At the PBEsol level, the band of the bend of OH bonded to Si (2 modes per cell) at the reacting site before the step O-H* + MoO2Cl2 → O-MoO2Cl* + HCl on fully passivated Si(100)-2×1 with one OH on each dimer atom along one side of the row and one H on each along the other (1.2 nm² per periodic cell) (remark: not checked against measurements; rough, from few k-points) shows an in-plane IR intensity per cell (x + y) of 250 km/mol. According to PBEsol, the band of the bend of CH bonded to two C and Hf (the 4th highest in wavenumber of 5 such; 6 modes per cell) at the reacting site after the step O-H* + Hf(MeCp)2Me(OMe) → O-Hf(MeCp)2(OMe)* + CH4 on α-cristobalite SiO2(101) with 4.9 single silanols per nm² (1.6 nm² cell) (remark: not checked against measurements; the product may have lower forms; rough, from few k-points) has an in-plane IR intensity per cell (x + y) of 150 km/mol.